[HSE06+SOC] InAlSb2 (R3m): thermopower S (undoped, a direction, 600 K) = -256 μV K⁻¹, thermopower S (undoped, a direction, 900 K) = -199 μV K⁻¹, undoped thermopower at 600 K with ∇T along c = -611 μV K⁻¹, undoped thermopower at 900 K with ∇T along c = -393 μV K⁻¹